{"compound": "unsupported 4-cation-layer (001) slab cleaved from ferroelectric o-HfO2 (Pca21)", "system": "polar axis c, with 2 × (O replaced by 2 F) on each face per 26 Å² cell, faces named by its polarization as cut", "method": "r²SCAN+rVV10", "remark": "not checked against measurements; the film left that phase as it relaxed, and what it became depends on the search", "cation Bader charge averaged over cation layer 1 (layer 1 at the positive polar face) [e]": 2.75, "cation Bader charge averaged over cation layer 2 (layer 1 at the positive polar face) [e]": 2.65, "cation Bader charge averaged over cation layer 3 (layer 1 at the positive polar face) [e]": 2.65, "cation Bader charge averaged over cation layer 4 (layer 1 at the positive polar face) [e]": 2.75}